Computed values

Crystal, Space group, Method, Remark, Result
FrHoCdSe3, "Cmcm, orthorhombic", r2SCAN+rVV10 shifted to the HSE06 gap, -, refractive index at 589 nm (along a) 2.50; refractive index at 589 nm (along b) 2.38; refractive index at 589 nm (along c) 2.54
Tl2SrPuCl8, "P-1, triclinic", r2SCAN+U, -, energy above hull 68 meV/atom; density 4.09 g/cm³
SrRhPdBi2, P21/m, r2SCAN+rVV10, -, field gradient Vzz (Sr) -2.29 ×10²¹ V/m²; field gradient's asymmetry (Sr) 0.69; quadrupole coupling size (Sr) 16.9 MHz; highest NQR line (Sr) 2.71 MHz; field gradient Vzz (Rh) -2.51 ×10²¹ V/m²; field gradient's asymmetry (Rh) 0.89
CuSb2Xe2F16, "P2_1/c, monoclinic", r2SCAN+U+rVV10, -, energy above hull 1 meV/atom; density 4.16 g/cm³; formation energy with spin-orbit coupling -1.884 eV/atom
SrPd2Ag2Al, "Cmmm, orthorhombic", DFT-r2SCAN, -, states at the Fermi level 0.41 per eV per atom
CuMgPt2O6, "Cmmm, orthorhombic", DFT-r2SCAN, -, electron mass (along b) 1.4 m_e; electron mass (along c) 2.4 m_e; electron mass (along a) 9.6 m_e
CoSn3Te, "P2_1, monoclinic", r2SCAN+rVV10, -, "electrons per atom (filled shells, Te 5s) 1.8; band centre from the Fermi level (filled shells, Te 5s) -11.65 eV; electrons per atom (filled shells, Te 5p) 4.2; band centre from the Fermi level (filled shells, Te 5p) -3.21 eV"
In2P2S6, Pc, r2SCAN+rVV10, -, electron density of states mass 2.6 m_e; effective density of conduction states at 300 K 1e+20 per cm³; distance to the next conduction band 0.18 eV; hole mass 1.1 m_e; hole density of states mass 1.8 m_e; effective density of valence states at 300 K 6e+19 per cm³
Ba2Ag3BiSb4, "P-4m2, tetragonal", r2SCAN+rVV10, -, permittivity at 633 nm (ε1) 7.1; permittivity at 633 nm (ε2) 19
BaLaF6, "P-1, triclinic", DFT-r2SCAN, -, mean Bader basin volume (Ba) 23.5 Å³; mean Bader basin volume (La) 17.4 Å³; mean Bader basin volume (F) 14.4 Å³
K2NiCl5, "I4mm, tetragonal", r2SCAN+U+rVV10, -, volume 26.4 Å³/atom
ScMgRhIr, "F-43m, cubic", DFT-r2SCAN, "metallic, and in good metals electrons carry most of the heat", electronic thermal conductivity by Wiedemann Franz at 300 K 190 W/(m K); bulk over shear modulus 2.10; longitudinal sound speed 5.11 km/s; transverse sound speed 2.75 km/s; mean sound speed 3.08 km/s; Debye temperature 366 K; minimum lattice thermal conductivity 0.94 W/(m K)
Cu6GeNbS8, "P6_3mc, hexagonal", DFT-r2SCAN, -, plasma frequency 1.55 eV; rms Fermi velocity 2.00 ×10⁵ m/s; resistivity times mean free path 42.1 ×10⁻¹⁶ Ω m²; lowest plasma frequency 1.35 eV; highest plasma frequency 1.63 eV; resistivity times mean free path along best axis 37.3 ×10⁻¹⁶ Ω m²
BaSbSe2F, "P-1, triclinic", r2SCAN+rVV10, -, elastic constant (C11) 70.7 GPa; elastic constant (C12) 10.1 GPa; elastic constant (C13) 18.1 GPa; elastic constant (C22) 54.5 GPa; elastic constant (C23) 18.7 GPa; elastic constant (C33) 37.4 GPa
BaAgP3O9, "P2_12_12_1, orthorhombic", DFT-r2SCAN, -, theoretical band gap 3.73 eV
C8H7CuF3N4O4S, "Cc, monoclinic", r2SCAN+rVV10, -, energy above hull 299 meV/atom; cohesive energy 4.75 eV/atom; density 2.17 g/cm³